We ran transition-state theory on r2SCAN+rVV10 (no better than guessing on published processes) on the initial uptake of (cyclopentadienyl)tris(dimethylamido)hafnium after the inhibitor C6H6 (100 Pa; a layer with a one-molecule gap in each cell wherever it stays) on clean W(110) compared with amorphous SiO2 with an OH density of 4.1 nm⁻² (precursor at 10 Pa) (remark: this method missed its lab check on sticking probabilities; first steps on ideal surfaces, not a film's selectivity; one patch of a glass that a learned potential made; the limits are for a further step that takes 1 s or no time; the slab has a lower form; this approach missed its lab check on selectivity; uptake on W(110) is rough) and found that its minimum log10 ratio of the uptake rate on W(110) to that on SiO2 at 250 °C is -2.8 and its upper bound on log10 of the uptake-rate ratio, W(110) to SiO2, at 250 °C is 0.0.